Simulation summary

Mg2TeSe in P-4m2
functional: r2SCAN
Voigt–Reuss–Hill shear modulus: 15.64 GPa
Young's modulus (Voigt–Reuss–Hill average): 41.90 GPa
Γ-point frequency of the computational cell's topmost phonon branch: 308.0 cm⁻¹
E_mix (ref. MgTe and MgSe, both F-43m): 21.28 meV atom⁻¹
Poisson's ratio (Voigt–Reuss–Hill average): 0.339
longitudinal sound speed in the polycrystalline material: 4.250 km/s

HfFe5 in Cmmm
functional: TASK
net magnetization: 1.96 μB/atom

Cs2InGaH4 in Amm2, no. 38
functional: LDA
directionally averaged hole effective mass (harmonic mean): 0.229 m_0

Ba2IrCu in R3m, no. 160
functional: HSE06
volume: 35.7 A^3/atom